Simulation summary

SrMg2PtZn (space group I4mm) was studied in DFT-r2SCAN, where its interband ε2 averaged over 800–2500 nm equals 42.